DFT results

IrNiSi (F-43m, #216), (110) face, 11.5 Å film
functional: hybrid DFT (HSE06)
calculated E<sub>gap</sub>: 0.00 eV

Al<sub>2</sub>VO<sub>5</sub> (Cmcm, #63)
functional: DFT (PBEsol)
mean density of states in a window of roughly ±0.4 eV centred on E<sub>F</sub>: 0.343 states/eV per atom
DOS spin polarization near E<sub>F</sub>: 98.59 %
Voigt–Reuss–Hill shear modulus: 97.78 GPa
Young's modulus (Voigt–Reuss–Hill average): 251.5 GPa
max. atomic spin moment m<sub>s</sub>: 0.797 μ_B
VRH Poisson's ratio: 0.286

Ga<sub>7</sub>P<sub>2</sub>As<sub>2</sub>Sb<sub>3</sub> (Cm, #8), neutral Ga-on-Sb antisite (Ga<sub>Sb</sub>) (site 2 of 3), 28-atom cell, from the pure elements
functional: PET-OMat-S (machine-learned potential)
formation energy: 0.96 eV

UPS (P4/nmm, #129), neutral P-on-S antisite (P<sub>S</sub>), 24-atom cell
functional: DFT (r2SCAN)
mean density of states in a window of roughly ±0.4 eV centred on E<sub>F</sub>: 0.858 states/eV per atom
DOS spin polarization near E<sub>F</sub>: 67.20 %
total magnetization of the cell: 16.72 μ_B
max. atomic spin moment m<sub>s</sub>: 2.177 μ_B

Pd4SiP (Fddd), Pb substituting for Si, 1 in 4
functional: vdW-DF-cx
mean density of states in a window of roughly ±0.4 eV centred on E<sub>F</sub>: 0.502 states/eV per atom

RbMnI<sub>3</sub> (P-1, #2), substitutional Te on the I site (Te<sub>I</sub>) (4-fold site), 1 in 18
functional: TASK
total magnetization of the cell: 1 μ_B
max. atomic spin moment m<sub>s</sub>: 4.467 μ_B

TiMoN (I4<sub>1</sub>md, #109)
functional: r2SCAN+rVV10
remark: doubtful: it includes the strain energy of another functional's geometry
formation energy: -0.97 eV atom⁻¹

HfTa<sub>2</sub>WC<sub>4</sub> (R3m, #160), substitutional Zr on the Ta site (Zr<sub>Ta</sub>) (site 3 of 4), 25% Zr
functional: SG4
mean density of states in a window of roughly ±0.4 eV centred on E<sub>F</sub>: 0.296 states/eV per atom